Calculated properties

Q: What does HSE give for wurtzite ZnO doped with Ga (8.33% of cation sites), charge-compensated by cation vacancies (4.17% of cation sites) (σ = 0, single SQS configuration, Zn$_{42}$Ga$_{4}$O$_{48}$) (remark: the same calculation in r2SCAN+rVV10 missed its lab check)?
A: The ε$_{∞}$,⊥ is 3.63 and the out-of-plane optical dielectric constant (parallel to c) is 3.68.

Q: What does HSE give for substitutional F on the O site next to substitutional Ti on the Hf site in monoclinic HfO$_{2}$ [P2$_{1}$/c] (lowest-energy structure taken separately for each charge) (remark: not checked against measurements)?
A: The lowest principal elastic dipole moment at charge +1 and E$_{F}$ = E$_{v}$ (positive sign: defect expands the lattice) is -11.6 eV, the intermediate principal value of the elastic dipole tensor (positive = expansive) for charge state +1, Fermi level at the VBM is -4.9 eV and the largest principal value of the elastic dipole tensor in charge state +1 with the Fermi level at the VBM (positive for lattice expansion) is -3.4 eV.

Q: What does r2SCAN with half a core hole give for an O atom (neighbours Ga at 1.87 Å (which has 4 O), In at 2.07 Å (5 O), In at 2.13 Å (4 O); 3.26 Å from the defect) at an O vacancy (charge 0; the missing O was bonded to 2 In and 1 Ga; nearest metals In at 1.9 Å, In at 1.9 Å, Ga at 3.0 Å, In at 3.1 Å and Ga at 3.5 Å) in amorphous InGaZnO$_{4}$ (a-InGaZnO$_{4}$) (remark: such values missed their lab check; a learned potential made the glass)?
A: The ΔE$_{onset}$ (O K-edge XAS, relative to the same atom without the defect) is -1.01 eV and the O K-edge XAS centroid shift vs. the same atom in the defect-free structure is 0.20 eV.

Task: estimate the PBE0-D3(BJ)//ωB97X-D3(BJ) result for gaseous Mo(N2) (name: (dinitrogen)molybdenum).
Answer: quintet electronic energy relative to the septet 0.46 eV

Q: What does HSE give for a native N interstitial in beta-Si$_{3}$N$_{4}$ (charge -2, spin 1/2, about C1 symmetry, nucleus: Si with 5 N at 1.75 to 1.89 Å, 1.83 Å from the atom with the most spin) (remark: this charge is never the stable one; the isotropic part lacks core polarization)?
A: The isotropic ²⁹Si hyperfine parameter A$_{iso}$ is 11.7 MHz and the anisotropic ²⁹Si hyperfine constant b (A∥ = a + 2b) is -2.65 MHz.

Task: estimate the r²SCAN result for an O atom (bonded to 1 In and 3 Zn; 3.88 Å from the defect) at an O vacancy holding one H (charge -1; as H on metal; the missing O was bonded to 1 In and 2 Zn; nearest metals Zn at 1.8 Å, Zn at 2.0 Å, In at 2.2 Å, In at 3.2 Å and Zn at 3.3 Å) in amorphous In-Zn-O with In:Zn = 1:2 (remark: such values missed their lab check; a learned potential made the glass; it may ionize in a larger cell; metals trap two of the electrons, and in HSE06 such forms are almost never as stable as charge +1).
Answer: ¹⁷O C_Q -1.75 MHz and quadrupolar asymmetry parameter η$_{Q}$ 0.28

Task: estimate the r2SCAN+rVV10 result for the reaction Sn-O-H* + Hf(NMe2)4 → Sn-O-Hf(NMe2)3* + HNMe2 (next cycle's ligand exchange; following O-H* + SnCl4 → O-SnCl3* + HCl and then O-SnCl3* + H2O → O-SnCl2(OH)* + HCl and then O-SnCl2(OH)* + H2O → O-SnCl(OH)2* + HCl and then O-SnCl(OH)2* + H2O → O-Sn(OH)3* + HCl; the grafted Sn is bonded to one O and one OH of the surface) on alpha-cristobalite SiO$_{2}$ (101) surface, single silanol coverage 4.9 /nm² (lateral cell area of 1.63 nm²) (remark: other bonds change too).
Answer: ZPE(TS) − ZPE(adsorbed state) -0.10 eV, zero-point correction to E$_{TS}$, with the separated reactants as the zero of energy -0.07 eV and change in the reaction energy on including ZPE, for separated reactants going to separated products 0.01 eV

Q: What does r2SCAN ΔSCF give for an O atom (neighbours Ga at 1.88 Å (which has 5 O), Ga at 2.10 Å (5 O), In at 2.27 Å (6 O), In at 2.36 Å (4 O); 1.99 Å from the defect) at an O vacancy holding one H (charge -1; as H on metal; the missing O was bonded to 1 In, 1 Ga and 2 Zn; nearest metals Ga at 1.5 Å, Zn at 1.9 Å, Zn at 2.6 Å, In at 2.7 Å and Ga at 3.6 Å) in amorphous 1:3:2 indium-gallium-zinc oxide (remark: not checked against measurements; a learned potential made the glass; it may ionize in a larger cell; metals trap two of the electrons, and in HSE06 such forms are almost never as stable as charge +1; without the cell's charged background, about 0.2 eV higher per unit of positive charge)?
A: The O 1s binding energy relative to the average for oxygen in the defect-free film is -1.13 eV.

Q: What does r2SCAN with HSE06 band edges give for substitutional P on the S site in cubic CdS [F-43m] (optimal growth conditions for doping, P at -0.27 eV and S at -1.54 eV on a chemical-potential scale where the pure elements are 0) (remark: not checked against measurements)?
A: The defect formation energy of the +2 charge state for E$_{F}$ at the valence band edge is 0.59 eV, the defect formation energy of the +1 charge state for E$_{F}$ at the valence band edge is 0.94 eV, the defect formation energy of the -1 charge state for E$_{F}$ at the valence band edge is 2.27 eV and the defect formation energy with E$_{F}$ halfway between the VBM and CBM is 1.22 eV.

Task: estimate the r2SCAN+rVV10 result for I41/amd TiO$_{2}$ (anatase) as a freestanding (112) slab 6 cation layers thick (each surface carrying 3 added HF per 29 Å²) (remark: not checked against measurements).
Answer: surface stress f$_{xx}$ (x along the 5.34 Å cell edge, tensile > 0) -0.70 N/m, surface stress ⊥ 5.34 Å cell edge (+ tensile, − compressive) 0.74 N/m and absolute off-diagonal component of the surface stress tensor, with one axis along the 5.34 Å cell edge 0.00 N/m

Q: What does transition-state theory on HSE06-D3(BJ)//r2SCAN+rVV10 give for the reaction C (second layer) + Ge (top layer) → C (top layer) + Ge (second layer) (direct exchange between the top two layers; the two bonded atoms swap places directly, with no adatom or vacancy to help) on H-terminated Ge(001)-(2×1) (lateral cell area of 2.56 nm²) (remark: not checked against measurements; a structure isn't fully relaxed; the path was followed in a higher electronic state)?
A: The base-10 logarithm of the barrier-crossing rate constant in s⁻¹ at 300 °C is -10.2, the base-10 logarithm of the barrier-crossing rate constant in s⁻¹ at 400 °C is -6.6 and the base-10 logarithm of the barrier-crossing rate constant in s⁻¹ at 500 °C is -3.9.

Q: What does r2SCAN+rVV10//rev-vdW-DF2 give for the reaction CHNH* → CNH* + H* on Ru(10-11) (remark: not checked against measurements)?
A: The reaction energy relative to isolated adsorbed species, without coadsorbate interactions is -0.20 eV.

Q: What does optB88-vdW//rev-vdW-DF2 give for MoO$_{2}$(CH$_{3}$)Cl* + H* → MoO$_{2}$Cl* + CH$_{4}$* on Mo(111) (remark: this method puts whole depositions too far uphill)?
A: The reaction energy relative to isolated adsorbed species, without coadsorbate interactions is -0.04 eV.

Q: What does r2SCAN on r2SCAN+rVV10 geometries give for a surface O atom (bonded to 2 Al; accepting an H bond from N; 2.3 Å below the adsorbate-free surface's top heavy atom) beside reacted Hf(NEtMe)4 (turned into C12H33HfN4 (with H from the slab, on O)) on non-crystalline Al$_{2}$O$_{3}$ carrying 7.2 OH per nm² of surface (areal coverage of 0.45 per square nanometer) (remark: one small patch, and a learned potential made the glass; the surface is metastable, as it has a lower form; other products may be lower)?
A: The Q$_{Bader}$ of O (ground state) is -1.62 e and the net Bader charge of the core-ionized oxygen atom, core-hole charge included is -0.91 e.

Q: What does r²SCAN give for wurtzite AlN alloyed with B and Y at 4.17% and 4.17% of the cation sites, respectively (σ = 0, single SQS configuration, Al$_{44}$B$_{2}$Y$_{2}$N$_{48}$) (remark: not checked against measurements)?
A: The cell parameter a is 3.115 Å and the c lattice parameter is 4.982 Å.

Task: estimate the B2GP-PLYP-D3(BJ)//ωB97X-D3(BJ) result for I⁻ production by DEA to gas-phase NI$_{3}$ with NI$_{2}$ as the neutral fragment (remark: not checked against measurements).
Answer: minimum energy thermochemically required for the reaction at 0 K -1.84 eV